| Compound | Space group | Functional | Remark | Formation enthalpy [eV/atom] |
|---|---|---|---|---|
| HfAl$_{5}$ | Cmmm | r2SCAN | - | -0.22 |
| MgCd$_{3}$TeS$_{3}$ | Cm | HSE06 | - | -0.89 |
| V3Ta5 | P4/mmm | HSE06 | - | 0.02 |
| Rb$_{2}$AuCl | Cmcm | PBEsol | - | -1.07 |
| MgAgAsO$_{4}$ | Cmcm | MACE-MPA-0+D3(BJ) (machine-learned potential) | - | -1.64 |
| Cd$_{2}$ZnS$_{2}$Te | P3m1 | BEEF-vdW | - | -0.55 |
| Be$_{3}$Hg$_{5}$S$_{6}$Se$_{2}$ | P3m1 | r²SCAN+rVV10+SOC | - | -0.49 |
| Sc$_{2}$YAl$_{3}$N$_{6}$ | P3m1 | N12 | - | -1.25 |
| LaCu$_{4}$In | F$\bar{4}$3m | HSE06 | - | -0.28 |
| MnTaGaC | P-3m1 | HSE06 | doubtful | -0.25 |
| AgZnGaAl$_{2}$ | I4mm | HSE06 | doubtful: it includes the strain energy of another functional's geometry | 0.11 |
| Cd$_{2}$HgZn$_{3}$S$_{6}$ | P3m1 | PBEsol | - | -0.63 |
| V$_{6}$RhGa | Pm$\bar{3}$ | LDA | - | -0.29 |
| Zn$_{2}$Hg$_{2}$SeS$_{2}$Te | Pm | N12 | - | -0.31 |
| Zr$_{3}$Ru$_{3}$Ir$_{3}$Al$_{2}$In | Imm2 | SCAN | doubtful: it includes the strain energy of another functional's geometry | -0.94 |
| GaAlN$_{2}$ | P3m1 | PET-MAD-S 1.6+D3(BJ) (machine-learned potential) | - | -1.21 |